Simulation summary

With r2SCAN, we obtain for hcp Ru(0001) with a flat, clean surface (primitive surface cell) a relaxation of the surface layer spacing d_12 (positive if it expands) of -4.2 %.